Computed values

[r2SCAN+rVV10] C₁₀H₉FN₂O₄ (space group P-1, #2): carbon 2p occupation number per atom = 2.6, occupied C 2p band center relative to the valence band maximum = -5.24 eV, hydrogen 1s occupation number per atom = 0.7, occupied H 1s band center relative to the valence band maximum = -5.35 eV, oxygen 2p occupation number per atom = 4.4, occupied O 2p band center relative to the valence band maximum = -3.46 eV